{"compound": "gallium arsenide", "system": "(O_As + V_Ga) complex, q = 0, C3v", "method": "RPBE at r²SCAN's lattice", "remark": "another spin is lower in r2SCAN", "O–Ga separation averaged over 3 neighbours of the defect's oxygen atom (64-site supercell, single-k-point sampling) [Å]": 2.020}
{"compound": "gallium phosphide", "system": "(N_P + O_P) complex, q = 0, point group Cs", "method": "PBEsol at r²SCAN's lattice", "O–Ga separation averaged over 3 neighbours of the defect's oxygen atom (64-site supercell, single-k-point sampling) [Å]": 2.013, "N–Ga separation averaged over 4 neighbours of the defect's nitrogen atom (64-site supercell, single-k-point sampling) [Å]": 2.047}